DFT results

We ran PBEsol on Cr4Ge2CN (P-3m1) (spins alternating (11-20) planes) and found that its magnetization M is 0.00 μ_B/atom.
We ran PBEsol on Ag2Zn3Ga3 (R32) and found that its softest optical mode frequency at q = 0 (negative if unstable) is 55.99 cm-1.
When C18H4F4N4O4 (P-1) is calculated with r2SCAN+D4 (remark: without LO-TO splitting), the highest phonon wavenumber at q = 0 (without LO–TO splitting) is 3218 cm-1.
When rock-salt GaTe (Fm-3m) is calculated with OFR2, the D(E) averaged from about 0.2 eV below to about 0.2 eV above EF is 0.391 states/eV per atom and the ⟨vF⟩ is 11.49 10⁵ m/s.
When CsSrCO3F (P-6m2) (-3% biaxial strain in the (11-20) plane) is calculated with TASK (remark: doubtful), the mh* (harmonic average over directions) is 2.445 m_0.
When BaGe3O4 (P-62c) (on the lattice of BaSn3O4) is calculated with DD-PBE0, the calculated minimum direct band gap is 3.755 eV.
When Sn2TiS2Se4 (P3m1) is calculated with rVV10, the formation energy is -0.60 eV per atom.
We ran r2SCAN on LiAuBi2Se4 (P2/m) and found that its formation energy is -0.47 eV per atom.
When Co3AgRu3 (I4mm) is calculated with PET-OMat-S (machine-learned potential), the c44 is 104.7 GPa, the polycrystalline Poisson's ratio ν (Hill average) is 0.296, the polycrystalline longitudinal sound velocity is 5.294 km/s, the polycrystalline shear wave velocity is 2.851 km/s and the θD from elastic constants is 401.1 K.
When SnVS2Se2 (P-3m1) is calculated with rVV10 (remark: without LO-TO splitting), the highest phonon wavenumber at q = 0 (without LO–TO splitting) is 342 cm-1.
We ran r2SCAN+SOC on ZrTi5AlP2 (Amm2) (on the lattice of ZrTi5AlAs2) and found that its D(E) averaged from about 0.2 eV below to about 0.2 eV above EF is 0.452 states/eV per atom.
We ran MACE-MPA-0+D3(BJ) (machine-learned potential) on InGa6N7 (R3) and found that its volume is 11.9 Å^3/atom.